{"formula": "Si with 3 Si atom(s) removed and 1 Ga atom(s) added (configuration 998627)", "xc": "PBEsol", "total energy change from the initial state [eV]": -0.52}